DFT results

When cubic RbBr(100) grown on tetragonal BaS₃(100), coincidence cell 2 is calculated with r2SCAN+rVV10, the work of interfacial separation is 0.260 J/m2, the d_min (film–substrate) is 3.24 Å and the dipole-induced potential shift at the interface is -0.917 eV.
We ran HSE06 with spin–orbit coupling on the SiGe (90.625% Ge)/SiGe (43.75% Ge) heterojunction on a (001) Si₀.₂₅Ge₀.₇₅ substrate and found that its conduction band step from Si₀.₀₉₃₇₅Ge₀.₉₀₆₂₅ to Si₀.₅₆₂₅Ge₀.₄₃₇₅ is -0.361 eV, its valence band step from Si₀.₅₆₂₅Ge₀.₄₃₇₅ to Si₀.₀₉₃₇₅Ge₀.₉₀₆₂₅ is 0.353 eV, its calculated band gap of Si₀.₀₉₃₇₅Ge₀.₉₀₆₂₅ is 0.806 eV and its calculated band gap of Si₀.₅₆₂₅Ge₀.₄₃₇₅ is 0.798 eV.
We ran r2SCAN+rVV10 with HSE06 band edges on a film of hexagonal CdSe(10-10) on hexagonal PrBr₃(11-20) (remark: 4f levels left out) and found that its valence band step from PrBr₃ to CdSe is 1.45 eV and its conduction band step from PrBr₃ to CdSe is -1.40 eV.
We ran r2SCAN+rVV10 on P-3m1 Ta2C(0001) on Pm-3m ScPt3(111) and found that its work of interfacial separation is 5.12 J/m2, its d_min (film–substrate) is 2.52 Å and its contact potential difference is 0.158 eV.